Computed values

1. Zr$_4$CuSe$_4$S$_4$(001) slab (No. 216), 5.2 Å thick film: HSE06 average DOS within approximately ±0.2 eV of the Fermi level 0.326 states/eV per atom
2. alpha-Bi2Se3, Ir substituting for Bi, 1 in 14: r2SCAN+rVV10 substitution energy 1.21 eV
3. PdBiAs(001) slab (No. 198), 12.7 Å thick film: HSE06 (remark: doubtful: it includes the strain energy of another functional's geometry) γ$_{surf}$ 0.51 J/m^2
4. Sc2Te3 (R-3): r2SCAN hole effective mass m$_h$* harmonically averaged over directions 0.219 m_0, G$_{VRH}$ 26.61 GPa, Hill-averaged Young's modulus 65.19 GPa, C$_{11}$ 74.40 GPa, C$_{12}$ 20.80 GPa, C$_{13}$ 23.86 GPa
5. ordered Cd$_{0.4}$Hg$_{0.6}$S$_{0.6}$Se$_{0.4}$ (No. 44): r2SCAN+D3(BJ)-ATM (remark: doubtful: the gap is so narrow that the bands may be inverted) hole effective mass m$_h$* harmonically averaged over directions 0.089 m_0
6. ordered Mg$_{0.5}$Zn$_{0.5}$Ga$_2$Se$_3$Te (No. 5): HSE12 calculated bandgap 2.15 eV
7. Ca4Mg (P-421c), (001) surface, 11.5 Å film: HISS calculated bandgap 0.00 eV
8. CoPtNiSi3 (R3m), neutral Pt vacancy, 24-atom cell, from the pure elements: MACE-MPA-0 (machine-learned potential) defect formation enthalpy ΔH$_f$ 1.79 eV
9. HfTaNbC$_3$ (No. 156), C-site Si (Si$_{\mathrm{C}}$) (site 5 of 6), on 1 of 24 sublattice sites: r2SCAN substitution energy 2.68 eV
10. MgZr$_6$Sn (No. 187): r2SCAN cell parameter a 6.330 Å, c-axis length 5.167 Å
11. ordered Al$_{0.75}$In$_{0.25}$O (No. 38): PBEsol orientationally averaged electronic relative permittivity ε$_r$,∞ 4.615, orientationally averaged refractive index in the long-wavelength limit 2.148
12. Zr2CrTi2Mn (Cmcm): HSE06 (remark: doubtful: it relaxed to a cell whose proportions differ from the given one's by over 8%) average DOS within approximately ±0.4 eV of the Fermi level 0.652 states/eV per atom
13. BaRh$_2$B$_2$ (No. 139), neutral H interstitial defect (H$_{\mathrm{i}}$), supercell size: 25 atoms, reference: pure elements: HSE06 (remark: doubtful: it includes the strain energy of another functional's geometry) defect formation enthalpy ΔH$_f$ -0.53 eV
14. Nb2WVS8 (Pmm2): r2SCAN+D3(BJ) (remark: doubtful) spin polarization around the Fermi energy -28.33 %
15. Sc$_4$ZrNi$_2$Bi (No. 69), Bi-site Sb (Sb$_{\mathrm{Bi}}$), on 1 of 4 sublattice sites: LDA average DOS within approximately ±0.4 eV of the Fermi level 1.124 states/eV per atom
16. famatinite-type In$_{0.25}$Ga$_{0.75}$P, In-site Cd (Cd$_{\mathrm{In}}$), on 1 of 4 sublattice sites: AM05 (remark: doubtful: it includes the strain energy of another functional's geometry) substitution energy 0.98 eV
17. MgPb$_4$S$_4$Se(100) slab (No. 44), 4.1 Å thick film: revTPSS IP 4.75 eV
18. Ag$_4$Cu, slab cut parallel to the (0001) plane, thickness ≈ 11 Å, indexed as {111} in the underlying cubic cell, Pd substituted for the outermost Ag: HISS electron work function 5.29 eV
19. Zr2W2C3 (R-3m), Mo substituting for W, 1 in 8: HSE06 average DOS within approximately ±0.4 eV of the Fermi level 0.247 states/eV per atom
20. B20 nickel monosilicide, Si-site Be (Be$_{\mathrm{Si}}$), 25% Be-doped: LDA (VWN) average DOS within approximately ±0.4 eV of the Fermi level 0.317 states/eV per atom
21. Cd$_3$Ga$_2$GeO$_8$ (No. 8), neutral Ga-on-Cd antisite (Ga$_{\mathrm{Cd}}$) (site 1 of 3), supercell size: 28 atoms, reference: pure elements: SevenNet-l3i5 (machine-learned potential) defect formation enthalpy ΔH$_f$ -2.23 eV
22. Ni$_7$GaP$_2$ (No. 139), neutral vacant Ni site (Va$_{\mathrm{Ni}}$) (12-fold site), supercell size: 50 atoms, reference: pure elements: PBEsol defect formation enthalpy ΔH$_f$ 1.11 eV
23. Ga$_4$Al$_4$As$_6$BiSb (No. 6): PET-MAD-S 1.6 (machine-learned potential) formation energy -0.38 eV atom⁻¹
24. Na6CrFeSi2C2O14 (Pm): PBEsol+U (remark: not the ground state) largest atomic spin magnetic moment 4.163 μB